r2SCAN+rVV10 gives Rb4Ce3USe8 [R-3m] an electrons per atom (filled shells, U 5f) of 3.2, a band centre from the valence band top (filled shells, U 5f) of -0.13 eV, an electrons per atom (filled shells, Se 4p) of 4.8 and a band centre from the valence band top (filled shells, Se 4p) of -3.12 eV.
r2SCAN meta-GGA gives rhombohedral Rb₂CeW₃O₁₂ [No. 166] an electrons per atom (filled shells, Rb 4p) of 6.0, a band centre from the valence band top (filled shells, Rb 4p) of -9.38 eV, an electrons per atom (filled shells, Ce 5d) of 1.4, a band centre from the valence band top (filled shells, Ce 5d) of -2.74 eV, an electrons per atom (filled shells, Ce 4f) of 0.9 and a band centre from the valence band top (filled shells, Ce 4f) of -1.25 eV.
r2SCAN meta-GGA gives monoclinic Sc₅MoN₆ [No. 12] an electrons per atom (filled shells, Sc 3d) of 1.4, a band centre from the Fermi level (filled shells, Sc 3d) of -3.68 eV, an electrons per atom (filled shells, Mo 4d) of 4.3, a band centre from the Fermi level (filled shells, Mo 4d) of -3.29 eV, an electrons per atom (filled shells, N 2p) of 4.2 and a band centre from the Fermi level (filled shells, N 2p) of -3.81 eV.
r2SCAN meta-GGA predicts that cubic trilithium bismuthide has an electrons per atom (filled shells, Bi 6s) of 1.7, a band centre from the valence band top (filled shells, Bi 6s) of -10.52 eV, an electrons per atom (filled shells, Bi 6p) of 4.8 and a band centre from the valence band top (filled shells, Bi 6p) of -2.02 eV.
r2SCAN meta-GGA predicts that orthorhombic Y₂GaSi [No. 38] has an electrons per atom (filled shells, Si 3p) of 3.0 and a band centre from the Fermi level (filled shells, Si 3p) of -2.51 eV.
r2SCAN+rVV10 predicts that orthorhombic Cs₂Ag₂VTe₄ [No. 21] has an electrons per atom (filled shells, Cs 5p) of 6.0, a band centre from the Fermi level (filled shells, Cs 5p) of -9.13 eV, an electrons per atom (filled shells, Ag 4d) of 9.9, a band centre from the Fermi level (filled shells, Ag 4d) of -4.39 eV, an electrons per atom (filled shells, V 3d) of 3.8 and a band centre from the Fermi level (filled shells, V 3d) of -1.88 eV.
r2SCAN+rVV10 predicts that orthorhombic BaCaHgSb₂ [No. 36] has an electrons per atom (filled shells, Sb 5p) of 4.7 and a band centre from the valence band top (filled shells, Sb 5p) of -1.99 eV.
r2SCAN meta-GGA predicts that trigonal TlCrOsO₆ [No. 149] has an electrons per atom (filled shells, Tl 6s) of 0.9, a band centre from the Fermi level (filled shells, Tl 6s) of -5.86 eV, an electrons per atom (filled shells, Tl 6p) of 0.6, a band centre from the Fermi level (filled shells, Tl 6p) of -4.94 eV, an electrons per atom (filled shells, Cr 3d) of 4.0 and a band centre from the Fermi level (filled shells, Cr 3d) of -2.63 eV.
r2SCAN+rVV10 predicts that tetragonal Cs₂ThIBr₅ [No. 107] has an electrons per atom (filled shells, Cs 5p) of 6.0, a band centre from the valence band top (filled shells, Cs 5p) of -7.03 eV, an electrons per atom (filled shells, Th 6d) of 2.2, an electrons per atom (filled shells, Th 5f) of 0.7, a band centre from the valence band top (filled shells, Th 5f) of -1.01 eV and an electrons per atom (filled shells, I 5p) of 5.4.
r2SCAN+U gives triclinic AgPu₄O₁₂ [No. 2] an electrons per atom (filled shells, O 2p) of 4.4 and a band centre from the valence band top (filled shells, O 2p) of -3.23 eV.
r2SCAN meta-GGA predicts that rhombohedral BaCoSi₂ [No. 166] has an electrons per atom (filled shells, Ba 5p) of 5.9, a band centre from the Fermi level (filled shells, Ba 5p) of -13.72 eV, an electrons per atom (filled shells, Co 3d) of 8.1, a band centre from the Fermi level (filled shells, Co 3d) of -1.90 eV, an electrons per atom (filled shells, Si 3p) of 3.2 and a band centre from the Fermi level (filled shells, Si 3p) of -3.64 eV.
r2SCAN meta-GGA predicts that hexagonal chromium gallium carbide [No. 194] has an electrons per atom (filled shells, C 2p) of 3.3 and a band centre from the Fermi level (filled shells, C 2p) of -4.69 eV.